First-principles data

| Compound | Space group | Functional | Mass per unit volume [g/cm3] | Average nearest-neighbor distance [Å] | Lattice parameter a [Å] | Unit-cell edge length b [Å] | Unit-cell edge length c [Å] | Conventional-cell β [°] |
|---|---|---|---|---|---|---|---|---|
| K2PdCdHgCl8 | Cm | HSE06 | 3.577 | 2.492 | 11.47 | 6.836 | 9.653 | 106.6 |